Calculated properties

[DD-r2SCAN + one-dimensional multiphonon theory with HSE06 coupling] 4H-silicon carbide, aluminum–hydrogen complex (Al_Si–H_i), on the quasi-cubic site of Si, net spin 1 μB at charge -1 and 0 μB at charge -2 (remark: one charge is never the lowest (negative U); the pair isn't bound at some charges; from an extrapolated curve; other routes probably dominate; such values missed their lab check badly, and real capture can be far faster): σ_p (direct multiphonon, 300 K, q = -2) = 2.3e-18 cm²